When PrIrBr in P-3m1 is calculated with r²SCAN+D4 (remark: 4f levels left out), the calculated band gap is 0.00 eV.